DFT results

With r²SCAN+rVV10, we obtain for Co substituting for Li (site 3 of 3) in beta-Li3TaO4 [C2/c] (1 in 12) a cell spin magnetic moment of 2 μ_B and a largest local magnetic moment (spin contribution) of 1.954 μ_B.

With SOGGA, we obtain for Sb substituting for Si in ZnIn6SiN8 [P-42m] (1 in 4) (remark: doubtful) a cell spin magnetic moment of 0.479 μ_B and a largest local magnetic moment (spin contribution) of 0.019 μ_B.

With SOGGA, we obtain for V substituting for Ga in chalcopyrite CuGaSe2 [I-42d] (1 in 8) a cell spin magnetic moment of 2 μ_B and a largest local magnetic moment (spin contribution) of 1.900 μ_B.

With r²SCAN, we obtain for a neutral Se monovacancy (next to 3 Ba, 1 Ca and 2 Sr) in Ba2SrCaSe4 [P2/m] (32-atom host supercell) (remark: doubtful) a cell spin magnetic moment of 0.500 μ_B and a largest local magnetic moment (spin contribution) of 0.019 μ_B.

With r²SCAN, we obtain for a Pb atom occupying a Ga lattice site in rhombohedral LaGaO3 [R-3c] (site fraction 1/8) a cell spin magnetic moment of 1 μ_B and a largest local magnetic moment (spin contribution) of 0.209 μ_B.

Calculations on a W atom occupying a Mo lattice site in TiVMo2O10 [P4] (site fraction 1/4) with SCAN yield a cell spin magnetic moment of 2 μ_B and a largest local magnetic moment (spin contribution) of 0.957 μ_B.

Calculations on a Ta atom occupying a Ti lattice site in TiAl2Cl8 [C2/c] (site fraction 1/4) with rVV10 yield a cell spin magnetic moment of 9 μ_B and a largest local magnetic moment (spin contribution) of 1.784 μ_B.

Calculations on a P atom occupying an O lattice site in Na3WO4Cl [P4/nmm] (site fraction 1/16) with MS0 yield a cell spin magnetic moment of 1 μ_B and a largest local magnetic moment (spin contribution) of 0.340 μ_B.

Calculations on a neutral Cr interstitial in CrCdO6I [P312] (27-atom host supercell) with r²SCAN (remark: not the ground state) yield a cell spin magnetic moment of 9 μ_B and a largest local magnetic moment (spin contribution) of 2.456 μ_B.

Calculations on a neutral Ni-on-Cu antisite in CoNiCuSi [F-43m] (32-atom cell) with HSE06 (remark: doubtful) yield a cell spin magnetic moment of 14.52 μ_B.

With r²SCAN, we obtain for Mn substituting for Au in NbAu2 [P6/mmm] (1 in 18) (remark: doubtful) a cell spin magnetic moment of 3.006 μ_B.

With r²SCAN, we obtain for a neutral S-on-Ag antisite in NaAgGa2S4 [I-4] (32-atom host supercell) a cell spin magnetic moment of 0.999 μ_B and a largest local magnetic moment (spin contribution) of 0.397 μ_B.

Calculations on a Sn atom occupying a Sb lattice site in Al5As3Sb2 [Cm] (site fraction 1/6) with WC (remark: doubtful: the moment doesn't fit the electron count, so bands are partly filled on this k-mesh) yield a cell spin magnetic moment of 0.667 μ_B and a largest local magnetic moment (spin contribution) of 0.197 μ_B.

With r²SCAN+rVV10, we obtain for a Pb atom occupying a vanadium lattice site in TaVO5 [Pnma] (site fraction 1/4) a cell spin magnetic moment of 1 μ_B and a largest local magnetic moment (spin contribution) of 0.663 μ_B.

Calculations on a Ga atom occupying a Fe lattice site in Na2FeSe2 [Ibam] (site fraction 1/6) with WC (remark: not the ground state) yield a cell spin magnetic moment of 19 μ_B and a largest local magnetic moment (spin contribution) of 3.103 μ_B.

With HSE06, we obtain for a neutral Li monovacancy (next to 3 Sb) in Li6AsSb [P-6m2] (24-atom host supercell) (remark: doubtful) a cell spin magnetic moment of 0.000 μ_B and a largest local magnetic moment (spin contribution) of 0.000 μ_B.